DFT results

When Co2AlSi in Fm-3m (spins ferromagnetic) is calculated with DFT-HSE06, the ΔH$_{f}$ is -0.52 eV atom⁻¹.

We ran optB88-vdW on Pt$_{2}$TaS$_{3}$Se$_{3}$ in P3m1, no. 156 and found that its density of states within about 0.2 eV of the Fermi energy is 0.262 states/eV per atom.

We ran GLLB-SC on Mg2ZnBN3 in P63/mmc and found that its electron band mass is 0.25 m_0.

When HfSbS$_{4}$ in C2/m, no. 12 is calculated with MACE-MPA-0 (machine-learned potential) (remark: doubtful: it includes the strain energy of another functional's geometry), the ΔH$_{f}$ is -0.83 eV atom⁻¹.